Computed values

| Compound | System | Functional | Remark | Result |
|---|---|---|---|---|
| gas-phase reaction Al(CH3CH(CH3)O)(CH3)2 + Si(NH2)(OSiH3)3 → Al(CH3)2(NH2) + Si(OSiH3)3(OCH(CH3)2) | second reactant: a molecular model of an amino group on oxide; surface modeled: silicon oxynitride | transition-state theory with Eckart tunneling on ωB97M-V//ωB97X-D3(BJ) | not checked against measurements; overstated, as the saddle lies below the reactants | log10 k at 100 °C (high-pressure limit, k in cm³ molecule⁻¹ s⁻¹) -10.2; log10 k at 200 °C (high-pressure limit, k in cm³ molecule⁻¹ s⁻¹) -10.3; log10 k at 300 °C (high-pressure limit, k in cm³ molecule⁻¹ s⁻¹) -11.0; log10 k at 400 °C (high-pressure limit, k in cm³ molecule⁻¹ s⁻¹) -12.0 |
| a-TiO2 | one He atom | rev-vdW-DF2 on r2SCAN+rVV10 geometries | not checked against measurements; a learned potential made the glass | E(host + gas) − E(host) − E(free gas) at the most stable site (median of 5 cells) 0.16 eV |
| gas-phase reaction GeH3(NMe2) → GeH3 + NMe2 | - | ωB97M-V//PBE0-D3(BJ) | not checked against measurements | bond dissociation enthalpy at 298 K 292.6 kJ/mol; Gibbs free energy change of the reaction at 298 K and 1 bar 241 kJ/mol; Gibbs free energy change of the reaction at 500 K and 1 bar 206 kJ/mol; Gibbs free energy change of the reaction at 700 K and 1 bar 173 kJ/mol |
| initially clean InP(110) after adsorption of 2.7 Cl atoms per nm² | removal of one surface atom as PCl3(g), 1.47 nm² cell | HSE06//r2SCAN+rVV10 | not checked against measurements; a rebuilt layer, which a real surface needn't reach; an upper bound | minimum removal energy over the sites sampled, any ligands coming from the surface 3.91 eV |
| Si(110), with one H on each top Si atom | reaction Si-H* + SiH3Cl → Si-Cl* + SiH4, 1.25 nm² cell, gas at 10 Pa | transition-state theory on HSE06-D3(BJ)//r2SCAN+rVV10 | r2SCAN+rVV10 missed its lab check on sticking probabilities | log10 of the site-normalised net rate (s⁻¹) at 150 °C, parallel reactions not considered -18.2; log10 of the site-normalised net rate (s⁻¹) at 250 °C, parallel reactions not considered -14.6; log10 of the site-normalised net rate (s⁻¹) at 350 °C, parallel reactions not considered -12.1; log10 of the site-normalised net rate (s⁻¹) at 450 °C, parallel reactions not considered -10.3 |
| otherwise H-covered Si(001)-2×1 | reaction SiH2Cl* → SiH* + HCl(g) (elimination from an adsorbed fragment; the group's Cl leaves with one of its own H atoms) at the two atoms of one dimer (Ge-SiH2Cl and Ge-H), 2.36 nm² cell | HSE06-D3(BJ)//r2SCAN+rVV10 | not checked against measurements | activation barrier from the start of the path 2.95 eV; barrier for the back reaction of the adsorbed products 0.44 eV; overall reaction barrier, maximum energy rise from any state to a subsequent state, including product desorption 2.95 eV |
| GaAs | antimony incorporated on the gallium sublattice (Sb_Ga), charge 0, atom: As with 3 Ga at 2.47 Å and 1 Sb at 2.69 Å, 2.7 Å from the defect | r2SCAN ΔSCF | such values missed their lab check; one k-point can split like atoms by about 0.3 eV | ΔE_B(As 3d) relative to the perfect crystal 0.14 eV; initial-state As 3d binding-energy shift with respect to the pristine crystal 0.34 eV; core-hole screening component of the arsenic 3d XPS chemical shift vs. the defect-free crystal -0.20 eV |
| AlN | antimony incorporated on the aluminum sublattice (Sb_Al), neutral, 1e20 defects/cm³ | r2SCAN + T-matrix and Boltzmann transport | this method missed its lab check | average phonon-defect scattering rate at 2 THz due to force-constant changes only 2.8 ns⁻¹; average phonon-defect scattering rate at 3 THz due to force-constant changes only 29 ns⁻¹; average phonon-defect scattering rate at 4 THz due to force-constant changes only 270 ns⁻¹; average phonon-defect scattering rate at 6 THz due to force-constant changes only 110 ns⁻¹; average phonon-defect scattering rate at 8 THz due to force-constant changes only 100 ns⁻¹; average phonon-defect scattering rate at 12 THz due to force-constant changes only 86 ns⁻¹ |
| gaseous Hf(MeCp)(NMe2)3⁺ | doublet, cation of: tris(dimethylamido)(methylcyclopentadienyl)hafnium | ωB97X-D3(BJ) | - | minimum N-Hf-N angle 102 degrees; θ_max(N–Hf–N) 110 degrees |
| amorphous indium gallium zinc oxide with an atomic ratio of In:Ga:Zn = 1:2:1 | O atom (bonded to 2 In and 1 Zn at 1.93 to 2.22 Å), defect-free, quenched sample 4 | r2SCAN with semicore states | such values missed their lab check; a learned potential made the glass | ¹⁷O quadrupole coupling constant (C_Q) 2.75 MHz |
| Ga_Zn at the 180° (10-10) domain wall in wurtzite ZnO | the zigzag inversion boundary IDB*, charge +1, one defect per 101 Å² of wall | r2SCAN+rVV10 | not checked against measurements; uncorrected for its images' field, which can attract the wall | E_bind (defect–wall, positive when attractive) 0.089 eV; energy difference between the two domains (absolute value) 0.000 eV |
| α-In2Se3-type In2S3 bilayer with AbBcA BaCcB stacking and the fourfold-coordinated cations of both layers away from the interface | sites lettered from the bottom, anions in capitals | rev-vdW-DF2 | not checked against measurements; a layer's own planes slip at some shifts, so it may keep its form only by symmetry | dipole potential step (upper vacuum relative to lower vacuum) 10.9 mV; interlayer shear mode frequency in the rigid-layer approximation 15.5 cm^-1; rigid-layer LBM frequency 25.9 cm^-1; site-averaged interlayer electrostatic potential difference φ_upper − φ_lower 10.5 mV |